{"compound": "Ga2In2BAs5", "space_group": "R3m", "system": "(11-20) face, 6.0 Å film", "method": "PBEsol", "E_vac − E_CBM [eV]": 4.5}
{"compound": "La2PtAl6Si4", "space_group": "R-3m", "system": "(10-11) surface, 3.6 Å film", "method": "HSE06", "computed E_g [eV]": 0.0}
{"compound": "Lu4AgLi3Te8", "space_group": "P-3m1", "method": "PET-MAD-S 1.6 (machine-learned potential)", "c44 [GPa]": 18.32, "highest phonon frequency at q = 0 for the cell used in the calculation [1/cm]": 263.4, "mixing energy relative to LiLuTe2 and AgLuTe2 in the P-3m1 structure [meV per atom]": -1.157, "Voigt-Reuss-Hill Poisson ratio ν_VRH": 0.253, "longitudinal wave velocity of the polycrystalline aggregate [km/s]": 3.203, "polycrystalline transverse sound velocity [km/s]": 1.842}
{"compound": "ICl", "space_group": "Cm", "system": "bromine at the chlorine position (2-fold site), 1 in 16", "method": "r2SCAN", "remark": "doubtful: it includes the strain energy of another functional's geometry", "substitutional energy [eV]": 0.1}
{"compound": "1T-NbSe2", "space_group": "P-3m1", "system": "scandium at the niobium position, 11.1% Sc", "method": "TM", "electronic DOS in a window of about ±0.4 eV centered on the Fermi energy [states/eV per atom]": 0.523}
{"compound": "Zn3Be2SSe4", "space_group": "Cm", "method": "PBEsol", "formation energy from the elements [eV atom⁻¹]": -0.7}
{"compound": "Pd3Au8", "space_group": "C2/m", "system": "(100) surface, 8.6 Å film", "method": "HSE06", "computed E_g [eV]": 0.0}
{"compound": "L12 Ir3Ti", "system": "(111) face, 11.1 Å film", "method": "LDA", "electronic DOS in a window of about ±0.2 eV centered on the Fermi energy [states/eV per atom]": 1.030}